{"compound": "ZnGa2SiN4", "space_group": "I-4", "system": "temperature: 600, bands: hse06, doping: 21", "method": "r2SCAN's bands fitted to HSE06's (with spin-orbit coupling)", "band gap (+) or band overlap (−) of the band structure used, in HSE06 with SOC [eV]": 3.72}
{"compound": "K3SbS3", "space_group": "P2_13", "system": "temperature: 600, bands: hse06, doping: 21", "method": "r2SCAN's bands fitted to HSE06's (with spin-orbit coupling)", "band gap (+) or band overlap (−) of the band structure used, in HSE06 with SOC [eV]": 3.51}
{"compound": "Au3NbTe4", "space_group": "P-43m", "system": "temperature: 900, bands: hse06, doping: 19", "method": "r2SCAN's bands fitted to HSE06's (with spin-orbit coupling)", "band gap (+) or band overlap (−) of the band structure used, in HSE06 with SOC [eV]": 1.46}
{"compound": "Li3ScTi4Co2Ni3Ge5", "space_group": "P1", "method": "r2SCAN's bands fitted to HSE06's (with spin-orbit coupling)", "band gap (+) or band overlap (−) of the band structure used, in HSE06 with SOC [eV]": 1.17}
{"compound": "CsRhTe2", "space_group": "P6_3/mmc", "system": "temperature: 600, bands: hse06, doping: 21", "method": "r2SCAN's bands fitted to HSE06's (with spin-orbit coupling)", "band gap (+) or band overlap (−) of the band structure used, in HSE06 with SOC [eV]": 0.91}
{"compound": "CoPTe", "space_group": "P213", "system": "temperature: 600, bands: hse06, doping: 21", "method": "r2SCAN's bands fitted to HSE06's (with spin-orbit coupling)", "band gap (+) or band overlap (−) of the band structure used, in HSE06 with SOC [eV]": 1.09}
{"compound": "K2ZrSb2Se6", "space_group": "C2/m", "system": "temperature: 600, bands: hse06, doping: 21", "method": "r2SCAN's bands fitted to HSE06's (with spin-orbit coupling)", "band gap (+) or band overlap (−) of the band structure used, in HSE06 with SOC [eV]": 1.65}
{"compound": "NiHf3S6", "space_group": "R-3", "method": "r2SCAN's bands fitted to HSE06's (with spin-orbit coupling)", "band gap (+) or band overlap (−) of the band structure used, in HSE06 with SOC [eV]": -0.03}
{"compound": "Ag2HgGeTe4", "space_group": "I-4", "method": "r2SCAN's bands fitted to HSE06's (with spin-orbit coupling)", "band gap (+) or band overlap (−) of the band structure used, in HSE06 with SOC [eV]": 0.33}
{"compound": "Hf4Te3Se5", "space_group": "Pm", "system": "temperature: 300, bands: hse06, doping: 20", "method": "r2SCAN's bands fitted to HSE06's (with spin-orbit coupling)", "band gap (+) or band overlap (−) of the band structure used, in HSE06 with SOC [eV]": 0.15}
{"compound": "InTe-I", "method": "r2SCAN's bands fitted to HSE06's (with spin-orbit coupling)", "band gap (+) or band overlap (−) of the band structure used, in HSE06 with SOC [eV]": 0.15}
{"compound": "AgAlSi2As4", "space_group": "I-4", "system": "temperature: 600, bands: hse06, doping: 19", "method": "r2SCAN's bands fitted to HSE06's (with spin-orbit coupling)", "band gap (+) or band overlap (−) of the band structure used, in HSE06 with SOC [eV]": 1.36}